RuSb (space group Pnma, orthorhombic) by r²SCAN+rVV10 → K0 165 GPa
PmZn2Al2 (space group I4/mmm, tetragonal) by r2SCAN → K0 87 GPa
β-Sr2CrO4 by r²SCAN+U → K0 71 GPa
Y4As3Se (space group I4/mmm, tetragonal) by r2SCAN → K0 83 GPa
LuAlO3 perovskite by r²SCAN+D4 → K0 225 GPa
Zr6Co23 (space group Fm-3m) by r2SCAN → K0 173 GPa
Fe3Si2O8 (space group P21/c) by r2SCAN → K0 130 GPa
YMg4Pd (space group Cmcm, orthorhombic) by r²SCAN+rVV10 → K0 51 GPa
Li2BaGeTe4 (space group I-42m) by r2SCAN → K0 27 GPa
HoFeCo (space group Imma, orthorhombic) by r2SCAN → K0 111 GPa
beta′-MgAg by r2SCAN → K0 71 GPa [measured: bulk modulus = 65.5 GPa (beta', single crystal, 300 K, from single-crystal elastic constants)]
Bi2S3 (space group R-3m, rhombohedral) by r²SCAN+rVV10 → K0 35 GPa [measured: Bi2S3 (Pnma): bulk modulus = 36.6 GPa]
YZr2Sn (space group Cmcm) by PBEsol → K0 81 GPa
LiNi3AlO5 (space group C2/m, monoclinic) by r²SCAN+U → K0 192 GPa
Sc4Te4Se (space group C2/m) by r2SCAN → K0 51 GPa
TeO3 (space group R-3c) by r²SCAN+rVV10 → K0 119 GPa
Mg2Al2Po5 (space group P-3m1, trigonal) by r²SCAN+rVV10 → K0 30 GPa
In2SbTe (space group I41/amd) by r²SCAN+rVV10 → K0 55 GPa
K2Pb2Te3 (space group Pnma, orthorhombic) by r²SCAN+rVV10 → K0 19 GPa
Sc11Ta3O24 (space group P1) by r2SCAN → K0 184 GPa
Zn5Al7 (space group P-3m1, trigonal) by r2SCAN → K0 90 GPa
Ca6Tl5 (space group Immm) by r²SCAN+rVV10 → K0 32 GPa
ZrNb5C6 (space group C2/m, monoclinic) by r2SCAN → K0 298 GPa
As2Te2S (space group P21/c) by r²SCAN+rVV10 → K0 21 GPa